Simulation summary

We ran r²SCAN+rVV10 on pseudomorphic Al on Nb(110) (remark: this method missed its lab check on wetting) and found that its energy per atom to add monolayer 1 from the unstrained bulk metal (negative if it wets) is -0.75 eV, its energy per atom to add monolayer 2 from the unstrained bulk metal is -0.05 eV, its energy per atom to add monolayer 3 from the unstrained bulk metal is 0.06 eV, its change in surface energy from the first monolayer, against the bulk metal is -1.57 J/m², its binding energy per atom of the first monolayer against free atoms (positive if bound) is 4.49 eV and its energy per atom to bury the first monolayer under the substrate's top layer is 0.53 eV.
We ran DFT (r2SCAN) on near-interfacial H_i defect in an a-SiO₂/a-InGaZnO₄ stack (amorphous InGaZnO₄ layer, 1.0 Å away from interface 1, bonded to 1 oxygen when the charge is +1 and to 2 gallium when it is -1) (remark: one site in one model; a metastable level in HSE06; the glass itself may hold the carrier; the same calculation in HSE06 missed its lab check) and found that its transition level above valence band of amorphous InGaZnO4 (0/-1) is 0.84 eV.
We ran RPBE on rescaled rev-vdW-DF2 geometries on C in place of one Si atom in the top plane of the Si-terminated MnP-type RhSi(011) surface (c > a > b cell setting) (remark: the same calculation in rev-vdW-DF2 missed its lab check on pure metals) and found that its substitution energy (C taken from gaseous CH4 minus 2 H2, Si returned to solid Si) is 4.36 eV and its segregation energy (from the like site 4.2 Å deep, negative if this site is favored) is -0.95 eV.
When titanium-doped Hf₀.₅Zr₀.₅O₂ in the polar Pca2_1 phase, Ti on 6.25% of cation sites ((111) film, biaxial strain ε = +3%, one Hf₁₅Zr₁₅Ti₂O₆₄ quasirandom cell, lowest-lying unconstrained +P to −P path found, 32 f.u.) is calculated with HSE06 on r²SCAN+rVV10 geometries (remark: not checked against measurements), the switching barrier is 11.8 meV per formula unit.
When an isolated pair of neutral B and I atoms (lowest electronic state found, relative to the separate atoms) is calculated with scalar-relativistic r²SCAN (remark: not checked against measurements; the basis may hold a barely bound electron too tightly), the interaction energy (0.15 Å apart) is 8751.3 eV.
When Al- and Ta-codoped o-ZrO₂ (Pca2₁), Al at 3.12% and Ta at 3.12% of the cation sublattice (unstressed, one Zr₃₀AlTaO₆₄ SQS, uniform polarization inversion, SA-type oxygen displacement across the cation planes, Pbcm structure on the path) is calculated with r²SCAN+rVV10, the volume per cation site (at the transition state) is 32.76 Å³ and the computed band gap (at the transition state) is 4.10 eV.
When free-standing pristine monolayer 1H-TaS2 (in a periodic sheet of 48 atoms) is calculated with rev-vdW-DF2, the net spin moment is 0.00 μB and the radius of the widest straight channel through the sheet (to the nuclei) is 1.91 Å.
We ran ωB97M-V//ωB97X-D3(BJ) on the gas-phase dissociative electron attachment e⁻ + AsH2(NHtBu) → AsH2⁻ + NHtBu (remark: not checked against measurements) and found that its thermochemical threshold energy at 0 K is 1.31 eV.
When interstitial O at the Σ7 (321)[-111] symmetric tilt grain boundary in CsCl-type NiAl (1.09 solute atoms/nm²) is calculated with LAK + Landauer transport (remark: the same calculation in r2SCAN missed its lab check on pure metals' clean boundaries; the solute changed the boundary's structure; may not be converged), the specific resistance added to the clean boundary's is -0.109 fΩ m², the specific resistance is 0.681 fΩ m², the mean electron reflection probability is 41.5 % and the Landauer conductance per area is 0.6093 ×10¹⁵ S/m².
When the reaction pyrrole → NC4H4* + H* (by N-H scission, opening one of the surface's Si-O bonds) on methylated amorphous SiO2 (a model of SiOCH), with 2.8 Si-CH3 and 1.4 OH per nm² (1.45 nm² cell, gas at 10 Pa) is calculated with transition-state theory on rev-vdW-DF2//r²SCAN+rVV10 (remark: this method missed its lab check on sticking probabilities; one patch of a glass that a learned potential made; the slab may have a lower form; with estimated vibrations), the log10 of the rate constant of the reaction from the adsorbed state in s⁻¹ (250 °C) is -6.6.
When a twofold-coordinated N with a dangling bond (bonded to two Si) near Si₃N₄/Al₀.₂₅Ga₀.₇₅N interfaces on polar Al₀.₂₅Ga₀.₇₅N faces (3.3 Å into the amorphous Si3N4 from interface 1, the metal face, (0001), of Al0.25Ga0.75N against Si3N4) is calculated with hybrid DFT (HSE06) (remark: one site in one model; the glass itself may hold the carrier; the defect moves or rebonds away from this site; this method missed its lab check), the transition level above valence band of Al0.25Ga0.75N (0/-1) is 0.91 eV, the transition level below conduction band of Al0.25Ga0.75N (0/-1) is 2.81 eV, the transition level above valence band of amorphous Si3N4 (0/-1) is 0.30 eV and the transition level below conduction band of amorphous Si3N4 (0/-1) is 4.14 eV.
When OH-terminated β-Ga₂O₃(010) (5.8 terminal and 5.8 bridging groups per nm²) with 0.7 HCl adsorbed per nm² (in-plane supercell area: 1.37 nm2) is calculated with r²SCAN+rVV10, the highest occupied level of the slab's upper half (relative to vacuum) is -7.20 eV and the lowest unoccupied level of the slab's upper half (relative to vacuum) is -3.70 eV.